Simulation summary

| Crystal | Symmetry | System | Theory | Result |
|---|---|---|---|---|
| Ir overlayer separated from the (110) face of GaP by 3 silicon planes | - | - | DFT-PBEsol | decimal logarithm of the density of states at the middle of the band gap 13.23 per eV and cm²; work per unit area to separate the interface into two free surfaces 2.98 J m⁻² |
| Ir2AlSi | Fm-3m | (110) surface | DFT (r2SCAN) | specific surface energy 0.52 J m⁻² |
| LaCuSi | P6_3/mmc | - | DFT (r2SCAN) | mass per unit volume 5.93 g/cm^3; decomposition energy (negative if stable) -41 meV atom⁻¹; E_coh per atom 4.83 eV/atom; N(E_F) 0.29 per eV per atom |
| crystal of InP grown at anion share 0.4 and a temperature of 1000 °C, with magnesium doping of 10^19.6 per cm³ | - | - | VASP (PBEsol with hybrid band edges) | log10 of the free hole concentration p in cm⁻³ 18.23; log₁₀ of the solute saturation concentration in cm⁻³ 20.10; supersaturation expressed as a chemical potential difference -0.0882 eV |